Calculated properties

Calculations on MoCoCa2O6 (No. 146) with r²SCAN+U yield a density of 4.68 g/cm³ and an energy above competing phases of 31 meV/atom.

Calculations on radium carbonate (RaCO<sub>3</sub>) (P6<sub>3</sub>mc, hexagonal) with r²SCAN yield a formation energy of -2.37 eV per atom.

Calculations on B2 GaRh with r²SCAN yield a theoretical band gap of 0.00 eV.

Calculations on IrNW<sub>2</sub> (P-6m2, hexagonal) with r²SCAN yield a volume of 12.6 Å³ per atom.

Calculations on B<sub>3</sub>Ca<sub>4</sub>NaO<sub>9</sub> (Pm, monoclinic) with HSE06 yield a theoretical least direct gap of 5.87 eV.

Calculations on NiP<sub>3</sub>Si<sub>4</sub> (Pmmn, orthorhombic) (without spin polarization) with r²SCAN yield a volume of 17.9 Å³ per atom.

With r²SCAN+rVV10, we obtain for SrPbI4 (P2/c) a static dielectric constant of 12.0.

Calculations on CdSeO3 (Pnma) with r²SCAN yield a magnetic moment of 0.00 μB per atom.

With phonons alone in r²SCAN, at 300 K, we obtain for HRhY (P4/mmm, tetragonal) a mean free path of electrons at 300 K in r2SCAN of 12.9 nm.

Calculations on Cu<sub>2</sub>ZnZr (Fm-3m, cubic) with r²SCAN+rVV10 yield a magnetic moment of 0.00 μB per atom.

Calculations on BaCdHSb (P-3m1, trigonal) with r²SCAN yield a magnetic moment of 0.00 μB per atom.

With r²SCAN with spin-orbit coupling, we obtain for As<sub>5</sub>CuGeSi<sub>2</sub>Zn (P1, triclinic) a spin splitting at the conduction edge in r2SCAN of 5 meV, a Rashba coefficient of the conduction edge in r2SCAN of 0.15 eV Å, a share of the conduction edge's spins on one axis in r2SCAN of 55 %, an overall share of the conduction edge's spins on one axis in r2SCAN of 55 % and a valley splitting of the valence edge in r2SCAN of 0.000 meV.

Calculations on Ba<sub>2</sub>O<sub>4</sub>Sb (C2/m, monoclinic) (gap: HSE06, wavelength: 589, thickness: 500) with r²SCAN with independent particles and HSE06's gap yield a spread of the onset of absorption between polarisations of 1.50 eV, an absorption coefficient at 589 nm of 0.00 per μm, a limiting solar efficiency of a film 500 nm thick of 9.6 % and an electronic permittivity by independent particles of 4.79.

With r²SCAN+rVV10, we obtain for H<sub>7</sub>IrSr (P2<sub>1</sub>2<sub>1</sub>2, orthorhombic) a scattering efficiency of the strongest Raman line between 1500 and 3000 cm⁻¹ of 1453.3 10⁻⁹ per cm and steradian.

Calculations on HfZrTc2 (Fm-3m) with linear response in r²SCAN yield an electron-phonon coupling λ of 0.39.

Calculations on Bi<sub>3</sub>LaS<sub>6</sub> (P2<sub>1</sub>/m, monoclinic) with r²SCAN+rVV10 yield a density of 6.13 g/cm³, an energy above competing phases of 3 meV/atom and a cohesive energy of 4.01 eV/atom.

Calculations on YNi2RhPt2 (Cmmm) with r²SCAN yield a volume of 15.9 Å³ per atom.

With HSE06, of the electrons alone, at long wavelengths, we obtain for BMgO<sub>4</sub>Sb (Pnma, orthorhombic) a birefringence of 0.178 and a refractive index of 1.793.

With a fit to the RPA's screening (on r²SCAN's bands), we obtain for antifluorite Mg2Ge (Fm-3m) an inverse range of the screening of 1.12 Å⁻¹.

With r²SCAN+rVV10, we obtain for F<sub>3</sub>H<sub>3</sub>K<sub>2</sub>Si (R3m, rhombohedral) a volume of 13.4 Å³ per atom.

Calculations on Br<sub>2</sub>ClIPb<sub>2</sub> (Pmc2<sub>1</sub>, orthorhombic) with r²SCAN+rVV10 yield a density of 6.62 g/cm³, an energy above competing phases of 14 meV/atom and a cohesive energy of 3.06 eV/atom.

With r²SCAN, we obtain for CaLa2O3Te (C2/m) a volume of 21.2 Å³ per atom.

With r²SCAN, we obtain for B<sub>2</sub>BeCo<sub>2</sub>Ni (Cmcm, orthorhombic) a largest atomic moment of 0.73 μB, a magnetisation of 0.00 T and a size of the spin polarisation at Fermi level of 0.0 %.

With r²SCAN, we obtain for palmierite-type tribarium phosphate a magnetic moment of 0.00 μB per atom.